DFT results

Formula  Space group  Functional  Result
ScCa4S5  I4/mmm  r²SCAN  Ca 3d PDOS at EF (states/eV/Ca atom) 0.12; Sc 3d PDOS at EF (states/eV/Sc atom) 1.27; S 3p PDOS at EF (states/eV/S atom) 0.025
Al2CuIr2NiTi2  P-4m2  r²SCAN  Ti 3d PDOS at EF (states/eV/Ti atom) 0.76; Ni 3d PDOS at EF (states/eV/Ni atom) 0.17; Ir 5d PDOS at EF (states/eV/Ir atom) 0.24; Cu 3d PDOS at EF (states/eV/Cu atom) 0.28; Al 3p PDOS at EF (states/eV/Al atom) 0.25
HfZrCo2  Fm-3m  r²SCAN  Hf 5d PDOS at EF (states/eV/Hf atom) 0.54; Zr 4d PDOS at EF (states/eV/Zr atom) 0.57; Co 3d PDOS at EF (states/eV/Co atom) 0.17
Pt2Ca2O7  Fd-3m  r²SCAN  Ca 3d PDOS at EF (states/eV/Ca atom) 0.076; Pt 5d PDOS at EF (states/eV/Pt atom) 0.54; O 2p PDOS at EF (states/eV/O atom) 0.58